Calculated properties

tetragonal Hf2 Mo3 Ta1 (space group P4mm) was studied in GGA-PBEsol, where its elastic constant C33 equals 292.7 GPa, its elastic constant C44 equals 35.79 GPa, its Drude plasma energy (mean over directions) equals 5.510 eV, its Drude plasma energy (in the basal plane) equals 6.249 eV, its Drude plasma energy (along c) equals 3.602 eV and its resistivity times mean free path, ρλ (mean over directions) equals 7.705 10⁻¹⁶ Ω m².
Within GGA-PBEsol, tetragonal Ag2 Cu3 Zn1 (space group P4/mmm) is found to have an elastic constant C33 of 141.3 GPa, an elastic constant C44 of 74.21 GPa, a Poisson's ratio (Hill average) of 0.382, a longitudinal speed of sound in a polycrystal of 4.368 km/s, a transverse speed of sound in a polycrystal of 1.907 km/s and an elastic Debye temperature of 269.5 K.
Within HISS, Ge3Si2C (space group P3m1) is found to have an elastic constant C33 of 264.7 GPa, an elastic constant C44 of 71.22 GPa, a Poisson's ratio (Hill average) of 0.210, a Vickers hardness (empirical estimate) of 11.63 GPa, a longitudinal speed of sound in a polycrystal of 6.865 km/s and a transverse speed of sound in a polycrystal of 4.159 km/s.
Within GGA-PBEsol, BaRh2Sn2 (space group I4/mmm) is found to have an elastic constant C33 of 83.60 GPa, an elastic constant C44 of 43.38 GPa, a Poisson's ratio (Hill average) of 0.287, a longitudinal speed of sound in a polycrystal of 3.827 km/s, a transverse speed of sound in a polycrystal of 2.091 km/s and an elastic Debye temperature of 242.7 K.
Within GGA-PBEsol, rhombohedral ordered Cd0.4Hg0.2Zn0.4Te (space group R3m) is found to have an elastic constant C33 of 81.67 GPa, an elastic constant C44 of 14.32 GPa, a Poisson's ratio (Hill average) of 0.331, a longitudinal speed of sound in a polycrystal of 3.252 km/s, a transverse speed of sound in a polycrystal of 1.636 km/s and an elastic Debye temperature of 172.7 K.
tetragonal In2 Ni2 Sb1 Sn1 (space group P-4m2) was studied in GGA-PBEsol, where its elastic constant C33 equals 151.8 GPa, its elastic constant C44 equals 33.32 GPa, its Drude plasma energy (mean over directions) equals 4.839 eV, its Drude plasma energy (in the basal plane) equals 5.163 eV, its Drude plasma energy (along c) equals 4.115 eV and its resistivity times mean free path, ρλ (mean over directions) equals 15.01 10⁻¹⁶ Ω m².
Within rVV10, trigonal ordered Hf0.5Zr0.5SeTe (space group P3m1) is found to have an elastic constant C33 of 41.00 GPa, an elastic constant C44 of 11.44 GPa and a Poisson's ratio (Hill average) of 0.245.
Within GGA-PBEsol, tetragonal Ba1 Ga3 In1 (space group I-4m2) is found to have an elastic constant C33 of 90.25 GPa, an elastic constant C44 of 36.93 GPa, a Poisson's ratio (Hill average) of 0.248, a longitudinal speed of sound in a polycrystal of 3.745 km/s, a transverse speed of sound in a polycrystal of 2.169 km/s and an elastic Debye temperature of 250.3 K.
trigonal ordered CuIn0.75Ga0.25O2 (space group P-3m1) was studied in GGA-PBEsol, where its elastic constant C33 equals 372.7 GPa, its elastic constant C44 equals 20.27 GPa, its Poisson's ratio (Hill average) equals 0.372, its longitudinal speed of sound in a polycrystal equals 5.474 km/s, its transverse speed of sound in a polycrystal equals 2.473 km/s and its elastic Debye temperature equals 353.4 K.
Within GGA-PBEsol, trigonal C3 Mo1 N3 Ti5 (space group P3m1) is found to have an elastic constant C33 of 535.9 GPa, an elastic constant C44 of 211.7 GPa, a Poisson's ratio (Hill average) of 0.224, a longitudinal speed of sound in a polycrystal of 9.735 km/s, a transverse speed of sound in a polycrystal of 5.808 km/s and an elastic Debye temperature of 898.8 K.
Within r²SCAN, SrAg2Sn3 (space group P6/mmm) is found to have an elastic constant C33 of 117.2 GPa, an elastic constant C44 of 6.63 GPa, a Poisson's ratio (Hill average) of 0.425, a longitudinal speed of sound in a polycrystal of 3.074 km/s, a transverse speed of sound in a polycrystal of 1.113 km/s and an elastic Debye temperature of 126.3 K.
tetragonal C1 Ir1 Pd1 Y2 (space group P4/mmm) was studied in HSE, where its elastic constant C33 equals 512.8 GPa, its elastic constant C44 equals 32.38 GPa, its Poisson's ratio (Hill average) equals 0.291, its longitudinal speed of sound in a polycrystal equals 4.963 km/s, its transverse speed of sound in a polycrystal equals 2.692 km/s and its elastic Debye temperature equals 336.1 K.
Within r²SCAN, rhombohedral Ge1 Pd3 Sr2 (space group R-3m) is found to have an elastic constant C33 of 143.1 GPa, an elastic constant C44 of 11.95 GPa, a Poisson's ratio (Hill average) of 0.366, a longitudinal speed of sound in a polycrystal of 3.895 km/s, a transverse speed of sound in a polycrystal of 1.791 km/s and an elastic Debye temperature of 220.1 K.
tetragonal P2 Rh1 Ru1 Sr1 (space group I-4m2) was studied in GGA-PBEsol, where its elastic constant C33 equals 93.96 GPa, its elastic constant C44 equals 26.46 GPa, its Drude plasma energy (mean over directions) equals 3.765 eV, its Drude plasma energy (in the basal plane) equals 4.016 eV, its Drude plasma energy (along c) equals 3.206 eV and its resistivity times mean free path, ρλ (mean over directions) equals 18.49 10⁻¹⁶ Ω m².
Within GGA-PBEsol, tetragonal Cu1 Hf1 Pd1 Si2 (space group I-4m2) is found to have an elastic constant C33 of 281.3 GPa, an elastic constant C44 of 82.57 GPa, a Poisson's ratio (Hill average) of 0.323, a longitudinal speed of sound in a polycrystal of 5.384 km/s, a transverse speed of sound in a polycrystal of 2.751 km/s and an elastic Debye temperature of 375.4 K.
Within GGA-PBEsol, LuSc3N4 (space group P4/mmm) is found to have an elastic constant C33 of 423.5 GPa, an elastic constant C44 of 162.0 GPa, a Poisson's ratio (Hill average) of 0.187, a longitudinal speed of sound in a polycrystal of 8.018 km/s, a transverse speed of sound in a polycrystal of 4.975 km/s and an elastic Debye temperature of 719.8 K.
tetragonal Al3 Ba1 Mg1 (space group I-4m2) was studied in HISS, where its elastic constant C33 equals 95.34 GPa, its elastic constant C44 equals 51.75 GPa, its Poisson's ratio (Hill average) equals 0.181, its longitudinal speed of sound in a polycrystal equals 5.627 km/s, its transverse speed of sound in a polycrystal equals 3.511 km/s and its elastic Debye temperature equals 393.9 K.
rhombohedral Ag1 Ca2 Pt3 (space group R-3m) was studied in GGA-PBEsol, where its elastic constant C33 equals 205.7 GPa, its elastic constant C44 equals 43.75 GPa, its Poisson's ratio (Hill average) equals 0.310, its longitudinal speed of sound in a polycrystal equals 4.220 km/s, its transverse speed of sound in a polycrystal equals 2.216 km/s and its elastic Debye temperature equals 277.3 K.
rhombohedral Cr1 Mo3 Ta1 Zr1 (space group R3m) was studied in GGA-PBEsol, where its elastic constant C33 equals 303.6 GPa, its elastic constant C44 equals 57.23 GPa, its Poisson's ratio (Hill average) equals 0.369, its longitudinal speed of sound in a polycrystal equals 5.499 km/s, its transverse speed of sound in a polycrystal equals 2.509 km/s and its elastic Debye temperature equals 331.2 K.
Within GGA-PBEsol, hexagonal Cu1 Ni1 P2 Sr2 (space group P-6m2) is found to have an elastic constant C33 of 120.1 GPa, an elastic constant C44 of 42.71 GPa, a Drude plasma energy (mean over directions) of 3.452 eV, a Drude plasma energy (in the basal plane) of 4.220 eV, a resistivity times mean free path, ρλ (mean over directions) of 24.85 10⁻¹⁶ Ω m² and a resistivity times mean free path, ρλ (in the basal plane) of 16.91 10⁻¹⁶ Ω m².
Within GGA-PBEsol, V2Cr3 (space group I4/mmm) is found to have an elastic constant C33 of 450.9 GPa, an elastic constant C44 of 61.46 GPa, a Poisson's ratio (Hill average) of 0.340, a longitudinal speed of sound in a polycrystal of 7.097 km/s, a transverse speed of sound in a polycrystal of 3.495 km/s and an elastic Debye temperature of 513.8 K.
Within GGA-PBEsol, hexagonal Ba1 Ge2 Sn3 (space group P6/mmm) is found to have an elastic constant C33 of 91.37 GPa, an elastic constant C44 of 7.45 GPa, a Drude plasma energy (mean over directions) of 5.421 eV, a Drude plasma energy (in the basal plane) of 4.699 eV, a Drude plasma energy (along c) of 6.634 eV and a resistivity times mean free path, ρλ (mean over directions) of 14.62 10⁻¹⁶ Ω m².
Within GGA-PBEsol, LiNaAg2I4 (space group I-42m) is found to have an elastic constant C33 of 21.07 GPa, an elastic constant C44 of 4.00 GPa, a highest zone-centre vibration of the computed cell of 292.2 cm⁻¹, an energy of mixing from LiAg3I4 and LiNa3I4 in the I-42m structure of 3.292 meV/atom, a Poisson's ratio (Hill average) of 0.415 and a longitudinal speed of sound in a polycrystal of 2.370 km/s.
Within r²SCAN+D3(BJ), trigonal ordered TiS1.25Te0.75 (space group P3m1) is found to have an elastic constant C33 of 41.68 GPa, an elastic constant C44 of 7.79 GPa and a Poisson's ratio (Hill average) of 0.269.
tetragonal Al2 Cu2 Hf2 Ni1 Rh1 (space group P-4m2) was studied in GGA-PBEsol, where its elastic constant C33 equals 207.2 GPa, its elastic constant C44 equals 21.59 GPa, its Poisson's ratio (Hill average) equals 0.413, its longitudinal speed of sound in a polycrystal equals 4.558 km/s, its transverse speed of sound in a polycrystal equals 1.753 km/s and its elastic Debye temperature equals 242.8 K.
Within GGA-PBEsol, TaNbMoP3 (space group R3) is found to have an elastic constant C33 of 438.3 GPa, an elastic constant C44 of 201.3 GPa, a Poisson's ratio (Hill average) of 0.245, a longitudinal speed of sound in a polycrystal of 6.791 km/s, a transverse speed of sound in a polycrystal of 3.948 km/s and an elastic Debye temperature of 528.3 K.
rhombohedral Al1 B6 N4 P3 (space group R3m) was studied in GGA-PBEsol, where its elastic constant C33 equals 552.8 GPa, its elastic constant C44 equals 100.1 GPa, its Poisson's ratio (Hill average) equals 0.257, its longitudinal speed of sound in a polycrystal equals 10.80 km/s, its transverse speed of sound in a polycrystal equals 6.179 km/s and its elastic Debye temperature equals 982.4 K.
Within GGA-PBEsol, tetragonal Au1 In1 Sc2 (space group P4/mmm) is found to have an elastic constant C33 of 106.1 GPa, an elastic constant C44 of 56.75 GPa, a Poisson's ratio (Hill average) of 0.316, a longitudinal speed of sound in a polycrystal of 4.176 km/s, a transverse speed of sound in a polycrystal of 2.166 km/s and an elastic Debye temperature of 264.6 K.
tetragonal Al1 As2 Ba1 Cu1 (space group I-4m2) was studied in HSE, where its elastic constant C33 equals 106.0 GPa, its elastic constant C44 equals 21.57 GPa, its Poisson's ratio (Hill average) equals 0.282, its longitudinal speed of sound in a polycrystal equals 4.208 km/s, its transverse speed of sound in a polycrystal equals 2.317 km/s and its elastic Debye temperature equals 273.5 K.
hexagonal Ag1 La1 Pt4 (space group P-6m2) was studied in GGA-PBEsol, where its elastic constant C33 equals 307.2 GPa, its elastic constant C44 equals 60.22 GPa, its Drude plasma energy (mean over directions) equals 3.312 eV, its Drude plasma energy (in the basal plane) equals 3.096 eV, its Drude plasma energy (along c) equals 3.705 eV and its resistivity times mean free path, ρλ (mean over directions) equals 16.80 10⁻¹⁶ Ω m².
trigonal La1 O6 Po1 Rh1 (space group P312) was studied in GGA-PBEsol, where its elastic constant C33 equals 143.5 GPa, its elastic constant C44 equals 56.07 GPa, its Poisson's ratio (Hill average) equals 0.333, its longitudinal speed of sound in a polycrystal equals 5.306 km/s, its transverse speed of sound in a polycrystal equals 2.656 km/s and its elastic Debye temperature equals 365.1 K.
Within GGA-PBEsol, trigonal Cl6 Cs1 In1 Pb1 (space group P312) is found to have an elastic constant C33 of 11.81 GPa, an elastic constant C44 of 5.54 GPa, a Poisson's ratio (Hill average) of 0.365, a longitudinal speed of sound in a polycrystal of 2.307 km/s, a transverse speed of sound in a polycrystal of 1.064 km/s and an elastic Debye temperature of 108.0 K.